Calculated properties

Within r2SCAN+rVV10, the reaction O-H* + Si(OEt)4 + H2O → O-Si(OEt)3* + EtOH + H2O (first ligand exchange) on (101)-oriented alpha-cristobalite SiO<sub>2</sub> with a silanol number of 4.9 OH/nm2 (all single silanols) (periodic cell with a 1.63 nm² cross section) (remark: this method missed its lab check on barriers; a higher saddle may lie on the way) is found to have an E<sub>act</sub> (adsorbed reactants → TS) of 1.30 eV, a saddle-point energy relative to the reactant asymptote of -0.85 eV and an E<sub>a</sub>,rev (from adsorbed products) of 1.15 eV.
Within rev-vdW-DF2//r2SCAN+rVV10, the reaction Co(CO)3(NO) → Co(CO)2(NO)* + CO (neutral ligand's displacement) on hydroxylated monoclinic HfO<sub>2</sub>(-111) with 2.3 terminal and 2.3 bridging OH/nm² (1.31 nm² slab cell) (remark: not checked against measurements; a more strongly bound state lies off this path) is found to have an adsorption energy before reaction, E(adsorbed) − E(separated) of -0.57 eV.
A free-standing (10-10) slab, 1.12 nm thick, of MoP (space group P-6m2) ([1-210] transport at 300 K, asymmetrically terminated film of 8 atomic planes, P-terminated top side decorated with ordered O adatoms at an areal density of 9.7 nm⁻²) was studied in PBEsol + non-self-consistent spin-orbit coupling on rescaled r2SCAN geometries (remark: not checked against measurements), where its width-normalized ballistic conductance at ΔE<sub>F</sub> = -0.2 eV equals 7.31 G₀/nm, its width-normalized ballistic conductance at ΔE<sub>F</sub> = -0.1 eV equals 7.27 G₀/nm, its width-normalized ballistic conductance at ΔE<sub>F</sub> = +0.1 eV equals 7.46 G₀/nm and its width-normalized ballistic conductance at ΔE<sub>F</sub> = +0.2 eV equals 7.30 G₀/nm.
Within HSE06 on r2SCAN+rVV10 geometries, silicon and tin co-doped tetragonal-phase HfO<sub>2</sub> (P42/nmc), at 3.12% and 3.12% of cation sites, respectively (zero external stress, random alloy modelled by one Hf<sub>30</sub>SiSnO<sub>64</sub> SQS) (remark: not checked against measurements; the tetragonal cell is distorted, and is tetragonal only on average) is found to have a top of the occupied states relative to that of the polar Pca2_1 phase, anion-aligned of -0.08 eV and a ΔE<sub>C</sub> relative to the polar Pca21 phase (aligned at the anions) of 0.09 eV.
F impurity at the Sigma 11 (113) symmetric tilt boundary about [1-10] in fcc Au (1 solute atom per 0.71 nm²) was studied in RPBE (remark: only its sign in r2SCAN was checked against measurements), where its Rice-Wang change in cleavage work per impurity atom (negative when embrittling), impurity left in place on cleavage equals -0.74 eV.
Within r2SCAN+rVV10, a shorted PbZr<sub>0.5</sub>Ti<sub>0.5</sub>O<sub>3</sub>-based FeCAP (P4mm phase, (001) orientation) with Cr(001) electrodes (16 cation planes thick, ending in (Zr,Ti)O2 below and PbO above, ordered alloy, bcc Cr strained to fit the film, abrupt single-domain model, polarized away from the top interface) (remark: not checked against measurements) is found to have a through-thickness strain in the middle of the film relative to bulk strained to the same in-plane lattice of 0.0 % and an average out-of-plane polar off-centering of cations relative to anions in the bulk of 0.42 Å.
Au/Al(111) (single adatom, 3% biaxial compression) was studied in PBEsol (remark: not checked against measurements), where its hopping barrier along the easiest diffusion direction equals 0.094 eV and its exchange diffusion barrier with a surface atom equals 0.529 eV.
Within r²SCAN, an H atom (neighbours Ga at 1.52 Å (which has 3 O); nearest O at 2.44 and 2.44 Å) at interstitial H (charge -1; as H on metal; nearest metals Ga at 1.5 Å, Ga at 2.6 Å, Ga at 2.7 Å, In at 2.8 Å and Ga at 3.1 Å) in non-crystalline In-Ga oxide of metal composition In:Ga = 1:5 (remark: such values missed their lab check, which had only other elements; a learned potential made the glass; usually not the lowest form at this charge; includes a lasting rearrangement of the glass) is found to have a ²H quadrupole coupling C_Q (eQV_zz/h) of 0.089 MHz and an electric field gradient asymmetry parameter of 0.08.
Within r2SCAN on HSE06 geometries, Si on Zr's site next to Ti on Zr's site in monoclinic ZrO2 (space group P21/c) (charge -1, spin 1/2, about C1 symmetry, nucleus: Si with 4 O at 1.64 to 1.71 Å and 1 Ti at 2.84 Å, part of the defect, 2.84 Å from the atom with the most spin) (remark: the isotropic part lacks core polarization) is found to have an A<sub>iso</sub>(²⁹Si) of -7.42 MHz and an A<sub>dip</sub>(²⁹Si) (A∥ = A<sub>iso</sub> + 2A_dip) of -0.58 MHz.
Br replacing O (Br<sub>O</sub>) in monoclinic Ga<sub>2</sub>O<sub>3</sub> (3-coordinate O site, mean O–Ga bond length 1.91 Å, spin-only moments 1 μB (charge +2) and 0 μB (charge +1)) was studied in HSE06 (remark: one charge is never the lowest (negative U)), where its mass-weighted structural difference ΔQ = (Σ m<sub>i</sub> ΔR_i²)^½ between charge states +2 and +1 equals 3.18 amu^½ Å and its peak atomic displacement for the +2/+1 charge-state pair equals 0.20 Å.
Within r²SCAN, the 12 O atoms (those within 4 Å of the defect) at an O vacancy holding one H (charge +1; as H on metal; the missing O was bonded to 4 In; nearest metals In at 2.2 Å, In at 2.3 Å, In at 2.3 Å, In at 2.6 Å and In at 3.9 Å) in amorphous In2O3 (remark: not checked against measurements; a learned potential made the glass; without the cell's charged background, about 0.2 eV higher per unit of positive charge) is found to have a mean O 1s binding energy shift in the initial-state approximation, relative to the same atoms without the defect of 0.19 eV.
Within r²SCAN, Si on In's site next to a vacancy of P in zinc-blende InP (space group F-43m) (in its lowest form at each charge) (remark: the pair may not be bound) is found to have a lowest principal value of the defect elastic dipole, q = +2, Fermi energy at the valence-band maximum (expansion positive) of -2.9 eV, an intermediate principal double-force moment of the defect (elastic dipole, positive = expansive), charge +2, Fermi level at the top of the valence band of -2.9 eV and an elastic dipole tensor, max. principal value (q = +2, E<sub>F</sub> at VBM, > 0 for expansion) of 1.3 eV.
A C atom (in C7H12NOZr; bonded to H, 2 C and Zr; one of 5 alike) of the adsorbed product of the step O-Zr(C5H5)(NMe2)2* + H2O → O-Zr(C5H5)(NMe2)(OH)* + HNMe2 (earlier: ZrCp(NMe2)3 binds at O-H and loses NMe2 as HNMe2) on non-crystalline Ta<sub>2</sub>O<sub>5</sub> carrying 4.7 OH per nm² of surface (adsorbed at a surface density of 0.79 × 10¹⁴ per cm²) was studied in PBEsol ΔSCF on r2SCAN+rVV10 geometries (remark: its lab check passed, but had no case like this; one small patch, and a learned potential made the glass; the surface is metastable, as it has a lower form; the product may have lower forms), where its C 1s binding energy (referenced to the vacuum level of the adsorbate-free surface, calibrated to one measured line) equals 289.80 eV.
An interstitial Ta atom (Ta<sub>i</sub>) in Si<sub>2</sub>CN<sub>4</sub> (space group Aea2) was studied in DD-RSH-CAM (remark: a lower state may be missing; a charge may not be stable; this method missed its lab check on levels), where its 300 K emission peak width (FWHM) for capture of a CBM electron by the 0 charge state equals 0.82 eV.
An O atom (bonded to 2 In and 1 Ga at 1.85 to 2.19 Å) in amorphous In-Ga-Zn oxide (In:Ga:Zn = 3:1:1) (defect-free, quenched sample 5) was studied in r2SCAN with semicore states (remark: such values missed their lab check; a learned potential made the glass), where its nuclear quadrupole coupling constant C_Q of ¹⁷O equals 5.27 MHz.
A surface Ta atom (bonded to 5 N, and to Si of the adsorbate; 0.5 Å below the adsorbate-free surface's top heavy atom) beside intact adsorbed SiHCl3 on clean cubic TaN(100) in a distorted geometry (adsorbed at a surface density of 0.65 × 10¹⁴ per cm²) was studied in r2SCAN+rVV10 (remark: the thin slab distorts; the surface is metastable, as it has a lower form; partly dissociated, with a bond stretched by over 18%; at best metastable, as a reacted form is lower), where its minimum bond distance r<sub>min</sub>(Ta–N) equals 2.14 Å, its largest bond length d(Ta–N) equals 2.44 Å and its Ta–Si bond length to the adsorbate equals 2.72 Å.
a free-standing ZrO<sub>2</sub> slab (parent phase: tetragonal P42/nmc, orientation: (101), cation layers: 6) (Miller indices w.r.t. a = 3.6, b = 3.6, c = 5.2 Å, 1 by 2 supercell, clean, 1 V_O and 2 La_Zr per 91 Å², subsurface dopants (cation layer 2)) was studied in PBEsol on r2SCAN+rVV10 geometries (remark: the same calculation in r2SCAN+rVV10 missed its lab check; the doped film is only metastable with the dopants in the middle), where its relative energy of La at this site vs. the film center (negative if more stable here) equals -0.646 eV per La.
Within r2SCAN on HSE06 geometries, Mg on a lattice site (Mg<sub>Ge</sub>) in Ge (at the measured lattice, charge -1, spin 1/2, about Cs symmetry, nucleus: Ge with 3 Ge at 2.42 to 2.44 Å and 1 Mg at 2.51 Å, 4.17 Å from the atom with the most spin, mean of 2 alike) (remark: not fully relaxed; probably depends on the cell's size; sensitive to the k-mesh; the isotropic part lacks core polarization) is found to have an isotropic hyperfine coupling A<sub>iso</sub> of the ⁷³Ge nucleus of -5.69 MHz and a b(⁷³Ge) (hyperfine tensor with A∥ = a + 2b) of -1.87 MHz.
A surface Co atom (bonded to 9 Co, and to Mg of the adsorbate; 0.1 Å below the adsorbate-free surface's top heavy atom; one of 3 alike) beside intact adsorbed MgCp2 on uncovered (0001) face of cobalt (adsorbed at a surface density of 1.19 × 10¹⁴ per cm²) was studied in r2SCAN ΔSCF on r2SCAN+rVV10 geometries (remark: its lab check passed, but had no case like this; partly dissociated, with a bond stretched by over 18%; at best metastable, as a reacted form is lower; about the mean of a spin-split line), where its Co 2p3/2 core-level shift with respect to the substrate line equals -0.06 eV, its ΔBE_initial(Co 2p3/2) vs. substrate peak equals -0.08 eV and its final-state contribution to the Co 2p3/2 core-level shift relative to the substrate peak equals 0.02 eV.
a near-interface oxygen vacancy in the HfO<sub>2</sub>/In-terminated InP(001) stack (1.2 Å into the amorphous HfO2 from interface 1, the upper cation-terminated (001) face of InP against HfO2, at a site bonded to 2 Hf + 1 In) was studied in TASK (remark: one site in one model; a metastable level in HSE06; the same calculation in HSE06 missed its lab check), where its thermodynamic charge transition level ε(+1/0) referenced to the InP valence band maximum equals 0.81 eV.
Within r2SCAN on HSE06 geometries, Bi replacing Ti (Bi<sub>Ti</sub>) in anatase TiO<sub>2</sub> (space group I4<sub>1</sub>/amd) (charge 0, spin 1/2, about D2d symmetry, nucleus: Bi with 6 O at 2.11 to 2.18 Å, part of the defect and with the most spin) (remark: this charge is never the stable one; the isotropic part lacks core polarization) is found to have an isotropic ²⁰⁹Bi hyperfine coupling a of 27429 MHz and a b for ²⁰⁹Bi (A∥ = a + 2b) of -5.75 MHz.
Within HSE06, the S–vacancy pair (S<sub>C</sub>–V<sub>C</sub>) in cubic diamond (C) (charge -1, spin 1/2, about D3d symmetry, nucleus: C with 4 C at 1.54 to 1.55 Å, 3.18 Å from the atom with the most spin, mean of 6 alike) is found to have a principal ¹³C hyperfine coupling constant of smallest magnitude of 6.28 MHz, an A(¹³C) principal value (second largest in magnitude) of 6.47 MHz, a largest-magnitude principal value of the ¹³C hyperfine tensor of 7.86 MHz and a core spin-polarisation contribution to the ¹³C Fermi contact term of -0.10 MHz.
the reaction H2* → 2 H* on Si-terminated NiSi2(111) precovered with 7.8 H per nm² (1.15 nm² cell) was studied in RPBE//rev-vdW-DF2 (remark: DFT didn't follow the whole path), where its activation energy from the adsorbed reactant equals 1.21 eV, its reverse activation barrier from the separately adsorbed products equals 0.81 eV, its TS energy vs. gas-phase reactant equals 1.21 eV and its change in transition-state energy from the clean surface, with both energies relative to the gas equals 0.29 eV.
The F-In pair (F<sub>N</sub>–In<sub>Ga</sub>) in GaN (most stable geometry for each charge state) was studied in r²SCAN (remark: not checked against measurements), where its V<sub>rel</sub> (q = +2, E<sub>F</sub> = VBM) equals 13.5 Å^3, its Ω<sub>rel</sub> for q = +2 with E<sub>F</sub> at the conduction-band minimum equals 24.9 Å^3, its strain derivative of the defect formation energy, dE_f/dε, for biaxial tension in the (001) plane, q = +2, E<sub>F</sub> at the VBM equals -315 meV/%, its minimum ∂E<sub>form</sub>/∂ε over orientations, uniaxial tension along [100] with lateral relaxation, charge state +2, Fermi level at E<sub>v</sub> equals -121 meV/% and its strain coefficient of the formation energy (tension positive) for uniaxial loading along [100] with free lateral relaxation, most positive over orientations, charge +2, Fermi level at E<sub>V</sub> equals -99 meV/%.
The band of the symmetric Si-C stretch of CH3 bonded to Si (one mode per cell) at the reacting site before the step O-SiMe3* + ZnEt2 → O-ZnEt* + SiMe3Et (earlier: SiMe3(NMe2) binds at O-H and loses NMe2 as HNMe2) on hydroxylated α-Al2O3(0001), with 15.3 bridging OH per nm² (1.4 nm² cell) was studied in rev-vdW-DF2, where its bond length averaged over the stretching bonds equals 1.894 Å.
Within r²SCAN, Pd replacing Al (Pd<sub>Al</sub>) in YAl<sub>3</sub>N<sub>4</sub> (space group Cm) (chemically ordered alloy, 2a site, 4 N neighbors, mean bond length 1.95 Å) (remark: this charge state isn't settled) is found to have a nearest-neighbor Pd-N distance (charge state +1) of 1.95 Å, an off-center distance of the Pd dopant, charge state +1 of 0.21 Å, a nearest-neighbor Pd-N distance (charge state -1) of 2.07 Å and an off-center distance of the Pd dopant, charge state -1 of 0.03 Å.
Within LC-ωPBE-D3(BJ)/SMD//B3LYP-D4, the aqueous cleavage of the Si-Ge bond of Si(OH)3-GeH3 (a cluster model of SiGe) by HF2⁻ with NH4⁺ (3 further explicit waters, etchant at 1 mol/L, its parts already together, associative path) (remark: this method missed its lab check) is found to have a G<sub>rel</sub> of the product complex (25 °C, reference: infinitely separated reactants) of -81.8 kJ/mol.
the exchange reaction WH<sub>2</sub>Cl<sub>3</sub>(g) + BH<sub>3</sub>(g) → WH<sub>3</sub>Cl<sub>2</sub>(g) + BH<sub>2</sub>Cl(g) was studied in collision-limit rate theory on ωB97M-V//ωB97X-D3(BJ) (remark: not checked against measurements; no saddle was found, and the real rate may be far lower; a structure keeps a stray imaginary mode; strong spin-orbit coupling is left out), where its log10 of an upper limit on the rate constant (cm³ molecule⁻¹ s⁻¹) at 100 °C in the high-pressure limit equals -9.7, its log10 of an upper limit on the rate constant (cm³ molecule⁻¹ s⁻¹) at 200 °C in the high-pressure limit equals -9.6, its log10 of an upper limit on the rate constant (cm³ molecule⁻¹ s⁻¹) at 300 °C in the high-pressure limit equals -9.5 and its log10 of an upper limit on the rate constant (cm³ molecule⁻¹ s⁻¹) at 400 °C in the high-pressure limit equals -9.4.
Within binary-encounter-Bethe (BEB) theory on G0W0 levels//ωB97X-D3(BJ), gaseous S(O)H2 (name: dihydridooxosulfur) (remark: not checked against measurements) is found to have a 100 eV total electron ionisation (EI) cross-section of 5.73 Å², a 200 eV total electron ionisation (EI) cross-section of 4.65 Å², a 500 eV total electron ionisation (EI) cross-section of 2.77 Å² and a 1000 eV total electron ionisation (EI) cross-section of 1.69 Å².
the reaction Rh(cod)(Cp)* + O* → Rh(cyclo[CCHCHCHCH])(cod)* + OH* on Rh(100) (cod: 1,5-cyclooctadiene) was studied in harmonic transition-state theory on rev-vdW-DF2 (remark: this method missed its lab check on barriers), where its lg(k<sub>f</sub>/s⁻¹) at 200 °C, site-normalised, unit coverages equals 4.8, its lg(k<sub>f</sub>/s⁻¹) at 300 °C, site-normalised, unit coverages equals 6.1 and its lg(k<sub>f</sub>/s⁻¹) at 400 °C, site-normalised, unit coverages equals 7.0.
A Ga atom (neighbours O at 1.83, 1.85 and 1.87 Å; H at 1.63 Å; nearest metal Ga at 2.98 Å; 1.63 Å from the defect) at an O vacancy holding one H (charge +1; as H on metal; the missing O was bonded to 2 Ga and 1 Zn; nearest metals Ga at 1.8 Å, Zn at 1.9 Å, Ga at 2.8 Å, Ga at 3.2 Å and In at 3.5 Å) in amorphous In-Ga-Zn oxide (In:Ga:Zn = 10:1:1) was studied in LAK on r2SCAN geometries (remark: such values missed their lab check; a learned potential made the glass), where its quadrupole interaction constant C_Q of the ⁷¹Ga nucleus equals -6.7 MHz and its electric field gradient asymmetry parameter equals 0.12.
HCOOH(ads) → HCO(ads) + OH(ads) on Pt(111) was studied in RPBE//rev-vdW-DF2, where its activation energy from the adsorbed reactant equals 1.13 eV and its TS energy vs. gas-phase reactant equals 1.16 eV.